At the r2SCAN + SOC level, TaPt₂ (Cmcm, No. 63) (r2SCAN structure, axes c < b < a) shows a ρ₀λ product along a (constant mean free path approximation) of 21.0 ×10⁻¹⁶ Ω m², a ρ₀λ product along b (constant mean free path approximation) of 16.1 ×10⁻¹⁶ Ω m², a ρ₀λ product along c (constant mean free path approximation) of 14.3 ×10⁻¹⁶ Ω m² and a ρ·λ (constant-MFP model, with ρ taken as 3/Tr σ) of 16.7 ×10⁻¹⁶ Ω m².
At the LDA level, polar orthorhombic (Pca21) ZrO2 with Sc on 3.12% of the cation sites and Ta on 3.12% of the cation sites (stress-free, one quasi-random Zr30ScTaO64 cell, single domain, axis 1 the long one and 3 along the polarization as counted from fluorite) (remark: not checked against measurements) shows a second-order elastic constant C44 of 87 GPa, a second-order elastic constant C55 of 93 GPa and a second-order elastic constant C66 of 131 GPa.
At the HSE06 level, the As_{Si}–N_{C} center in 4H-SiC (4H polytype, charge +1, spin 1/2, on the hexagonal site of C and the quasi-cubic site of Si, about Cs symmetry, nucleus: As with 3 C at 1.92 Å, part of the defect and with the most spin) (remark: the isotropic part lacks core polarization; in a test radical the isotropic part was over 25% off the all-electron value) shows a ⁷⁵As isotropic hyperfine coupling constant a_iso of 1913 MHz and an axial hyperfine interaction parameter b for ⁷⁵As (where A∥ = a + 2b) of 156 MHz.
According to HSE06-D3(BJ)//r2SCAN+rVV10 with a ωB97M-V cluster correction, the etch step (*O)3Si(CF3) + H2O(g) → (*O)3Si(OH) + CHF3(g) (H2O replacing CF3) on α-cristobalite SiO2(101) with 4.9 single silanols per nm² (1.63 nm² cell) (remark: r2SCAN+rVV10 missed its lab check on barriers; a higher saddle may lie on the way) has an E_act (adsorbed reactants → TS) of 1.67 eV, a TS energy relative to isolated reactants of 1.14 eV and a reverse activation energy relative to the adsorbed products of 2.92 eV.
According to HISS + one-dimensional multiphonon theory with HSE06 coupling, Rhᵢ in beta-Si₃N₄ (net spin 1 μB at charge +2 and 2 μB at charge +1) (remark: a lower electronic state was found; other routes probably dominate; such values missed their lab check badly, and real capture can be far faster) has a direct multiphonon-emission cross section for valence-band hole capture at room temperature, q = +1 of 1.6e-21 cm².
According to B2GP-PLYP-D3(BJ)//ωB97X-D3(BJ), the gas-phase dissociative ionization e⁻ + Zr(vinyl)(OMe)3 → Zr(OMe)3⁺ + C2H3 + 2 e⁻ (remark: not checked against measurements) has a reaction threshold energy from thermochemistry at 0 K of 9.29 eV.
At the r2SCAN+rVV10 level, the ligand transfer F* + BCl3 → Cl* + BFCl2, which hands Cl to a top Ga atom (originally bonded to 3 F and 2 O; already with 1 Cl in place of as many F) on fluorine-passivated β-Ga₂O₃(010) with 11.6 fluorine atoms per nm² (1.37 nm² cell) (remark: the surface is metastable, as it has a lower form) shows a ZPE correction to the adsorption energy before reaction of 0.04 eV.
At the LAK on r2SCAN geometries level, an O atom (bonded to 2 Ga and 2 Zn at 1.87 to 2.38 Å) in amorphous gallium zinc oxide with an atomic Ga:Zn ratio of 1:2 (defect-free, quenched sample 2) (remark: such values missed their lab check; a learned potential made the glass) shows a ¹⁷O quadrupole coupling C_Q (eQV_zz/h) of 3.58 MHz.
At the PBEsol on HSE06 geometries level, an N vacancy (charge +2; spin moment 1 μB; 1.8 Å into the amorphous Si3N4 from the interface at the N face (000-1) of Al0.25Ga0.75N; nearest its centre are Si at 1.8 Å, N at 2.7 Å and N at 2.8 Å) in a stack of Al₀.₂₅Ga₀.₇₅N/Si₃N₄ heterostructure formed on the polar surfaces of Al₀.₂₅Ga₀.₇₅N (remark: atoms' shifts narrowly missed their lab check; one small model of the interface) shows a defect-induced N 1s BE shift in the initial-state approximation (one atom, 3.1 Å from the defect center) of 0.64 eV, a defect-induced Si 2p BE shift in the initial-state approximation (one atom, 3.1 Å from the defect center) of 0.73 eV, an initial-state ΔBE(N 1s) due to the defect (avg. of 2 atoms, lower ΔBE of 2 site types 3.2 Å from defect center) of 0.43 eV, an initial-state N 1s core-level shift (CLS) in binding energy due to the defect for a single atom at 3.2 Å from its centre (higher in value of 2 inequivalent sites there) of 1.27 eV, a defect-induced Ga 2p BE shift in the initial-state approximation (one atom, 3.2 Å from the defect center) of 0.67 eV and a defect-induced N 1s BE shift in the initial-state approximation (one atom, 3.3 Å from the defect center) of 0.56 eV.
According to r2SCAN+rVV10//rev-vdW-DF2, SiI3 adsorbed on Si-terminated NiSi2(111) (remark: the same calculation in rev-vdW-DF2 missed its lab check; some starts fell apart, so it may be short-lived) has a formation energy w.r.t. HI(g) + SiH₄(g) + H₂(g) of -3.50 eV.
At the rev-vdW-DF2//r2SCAN+rVV10 level, the ligand transfer F* + SiCl2(CH3)2 → Cl* + SiFCl(CH3)2, which hands Cl to a top Ga atom (originally bonded to 5 F) on GaF₃(011̄2) at its fivefold site (2.01 nm² cell) (remark: r2SCAN+rVV10 missed its lab check on barriers; the ligand ends on another atom) shows an overall activation energy with desorption included, taken as the largest climb from any state to a later one of 0.63 eV.
According to ωB97M-V//PBE0-D3(BJ), gaseous VMe4 has a ground-state spin multiplicity of 2.